Calculated properties

Formula  Space group  Method  Calculated direct gap Eg,dir [eV]
Pb5STe4  I4/mmm, tetragonal  LDA  0.256